Computed values

[r²SCAN+rVV10] Nb2 Ni1 S2 Se4 (No. 12): intensity reflection coefficient at 450 nm = 32 %, intensity reflection coefficient at 550 nm = 38 %, intensity reflection coefficient at 633 nm = 37 %, intensity reflection coefficient at 650 nm = 37 %
[r2SCAN] Mn1 Si2 Y1 (No. 63): bulk modulus = 121 GPa
[r2SCAN] Ni6 Rh1 W1 (No. 139): interband imaginary permittivity ε″ at 0.5 eV = 96, interband imaginary permittivity ε″ at 0.75 eV = 70, interband imaginary permittivity ε″ at 1 eV = 64, interband imaginary permittivity ε″ at 1.25 eV = 54, interband imaginary permittivity ε″ at 1.5 eV = 49, interband imaginary permittivity ε″ at 2 eV = 34
[r²SCAN+rVV10] Ba2Ca2BiAsO (I4mm): electron density-of-states effective mass = 0.29 m_e, effective density of states in the conduction band at 300 K = 3.9e+18 cm⁻³, energy difference between the first and second conduction bands = 1.01 eV, hole eff. mass = 0.29 m_e, density of states effective mass of holes = 0.81 m_e, valence-band effective DOS at 300 K = 1.8e+19 cm⁻³